zinc-blende ZnS [F-43m], substitutional Ge on the Zn site by DD-RSH-CAM -> most positive stable charge state 2 e
Aurivillius-phase SrBi2Ta2O9 [Cmc21], substitutional Na on the Bi site by DD-RSH-CAM -> (+3/+1) level relative to the valence band maximum 1.57 eV, (+3/+1) level's depth below the conduction band minimum 2.87 eV
In(OH)2(H2O)-AsH2 + H2O2 reaction in water (In–As bond oxidation, cluster model of InAs), stepwise oxidative pathway, 1 M etchant, 2 added explicit waters by ωB97M-V/SMD//B3LYP-D4 (remark: this method missed its lab check; includes the metal's uptake of water; the metal may hold too few waters) -> electronic energy change on forming the reactant complex from the isolated reactants -74.9 kJ/mol, electronic energy of the first transition state (In–O bond formation with hydrogen transfer) with respect to the isolated reactants -27.3 kJ/mol, electronic energy of the intermediate (bond intact, new non-water ligand on the metal) relative to separated reactants -72.4 kJ/mol, electronic energy ΔE of the product complex referenced to the free reactants -331.0 kJ/mol
Ce-doped polar orthorhombic HfO2 (Pca2₁) with Ce on 12.5% of cation sites, in-plane cell vectors of the polar phase's (111) plane scaled by 0% biaxial strain, own orientation of lowest energy, one special quasi-random Hf28Ce4O64 cell by r2SCAN+rVV10 (remark: not checked against measurements) -> calculated VBM–CBM gap (counting any defect levels) 2.30 eV
reaction Co(acac)3* → Co(CH3C(O)CHC(CH2)O)(acac)2* + H* on Co/Si-terminated CoSi(100) precovered with 2.6 CH3 per nm², 1.56 nm² cell, acac: acetylacetonate by RPBE//rev-vdW-DF2 (remark: any barrier to entering the layer is left out) -> ETS − E(gas-phase reactant) 2.41 eV
trigonal Ni2Al3 [P-3m1], D5_13, shear on the (0001) plane in the [-12-10] direction, remaining stresses relaxed to zero by DFT (r2SCAN) (remark: the indices depend on the axes' setting, which may be turned 180° about c from the usual one) -> strain energy at 19.2% shear strain 146.6 meV per atom, strain energy at 20.1% shear strain 158.4 meV per atom, strain energy at 21% shear strain 170.0 meV per atom
orthorhombic NiSi [Pnma], freestanding (001) thin film (t = 1.11 nm), 16-atomic-layer slab, Si-terminated on both sides, unrelaxed spacing of 0.59 Å to the subsurface Ni layer, ordered F adlayer of 5.9 atoms/nm² on the top surface by PBEsol on rescaled r2SCAN geometries -> DOS(EF) normalised by the number of atoms in the conductor 0.413 states/(eV atom)
pristine (111) facet of Pt, ordered monolayer of the phosphonic acid C4H11O3P (R-PO(OH)2 → RPO3H* + ½ H2, R = butyl), surface density 3.75 molecules per nm², 1 in each cell by rev-vdW-DF2 (remark: this kind of calculation missed its lab check; such changes were mostly too negative) -> work function difference (coated minus uncoated) -1.80 eV
m-ZrO2, substitutional N on the O site, O site type: 3 × Zr at mean 2.09 Å, spin polarization 1 μB at q = 0 and 0 μB at q = -1, metastable minimum used for q = -1 by DD-r2SCAN (remark: one charge is never the lowest (negative U); the host also self-traps holes; such values missed their lab check) -> free-to-bound emission linewidth at 0 K (hole capture in charge state -1) 0.58 eV
MoSi2 [I4/mmm], cleavage through a sheet of V on Mo sites in the (001) plane, C11b structure, 2.44 V per nm² or 1 per 4 primitive cells of the plane, neutral cell, cut between atomic planes 1.33 Å apart, with Si outermost on both sides by r2SCAN+rVV10 on r2SCAN geometries (remark: not checked against measurements) -> change in rigid work of separation per V atom relative to the pure crystal -0.17 eV, ideal cleavage strength (rigid separation, estimated at the opening where the r2SCAN stress peaks) 35.5 GPa, relative shift of the maximum traction from the pure-crystal value, estimated at the opening of maximum traction in r2SCAN -2.4 %
product-complex minimum on the gas-phase potential energy surface for the protolysis Nb(CH3O)5 + HCl → Nb(CH3O)4Cl + CH3OH, spin-zero state by ωB97X-D3(BJ) -> r_H–O (bond formed during the reaction) 0.97 Å, bond order (Mayer) of the H–O bond formed on going from reactants to products 0.91
unsupported (010) nanosheet comprising 6 cationic layers of orthorhombic Pca21-HfO2, polar axis c, 2×1 cell, bare, doped with 1 Ti for Hf per 53 Å² cell, dopants in the second cation layer at the face with the higher vacuum level before doping by PBEsol on r2SCAN+rVV10 geometries (remark: the same calculation in r2SCAN+rVV10 missed its lab check) -> segregation energy, E(Ti at this site) − E(Ti at film center) -0.406 eV per Ti
reaction Ni(CH2CHCH2)Cp(g) + 3/2 (CH3)3CNH2(g) → Ni(s) + 25/6 CH3CHCH2(g) + 3/2 HCN(g) by ωB97M-V with measured sublimation enthalpies (remark: this method missed its lab check) -> change in enthalpy on reaction, ΔH, at 298 K 1.82 eV
HfZrO4 [Pc], Ga on Hf's site next to W on Hf's site, polar orthorhombic phase, Hf and Zr in alternate (001) planes, charge -2, spin 3/2, about C1 symmetry, nucleus: Zr with 7 O at 2.04 to 2.25 Å, 3.43 Å from the atom with the most spin by hybrid DFT (HSE06) (remark: hardly checked against measurements for such a metal; the isotropic part lacks core polarization) -> ⁹¹Zr dipolar hyperfine term T (A∥ = a_iso + 2T) 0.27 MHz
quartz (SiO2) [P3221], Hf-Sn pair (Hf_Si–Sn_Si), charge +1, spin 1/2, about C1 symmetry, nucleus: Si with 4 O at 1.61 to 1.62 Å, 4.74 Å from the atom with the most spin by PBEsol on HSE06 geometries (remark: the isotropic part lacks core polarization) -> ²⁹Si Fermi contact term 0.77 MHz, ²⁹Si anisotropic hyperfine parameter b (with A∥ = a + 2b) -0.08 MHz
cubic Mg3CdTe4 [P-43m], substitutional Ge on the Te site, ordered phase of the alloy by DD-RSH-CAM (remark: spin-orbit coupling matters here, and is left out) -> (+4/+2) level relative to the valence band maximum 0.64 eV, (+4/+2) level's depth below the conduction band minimum 2.71 eV, (0/-1) level relative to the valence band maximum 1.80 eV, (0/-1) level's depth below the conduction band minimum 1.55 eV, (-1/-2) level relative to the valence band maximum 2.56 eV, (-1/-2) level's depth below the conduction band minimum 0.80 eV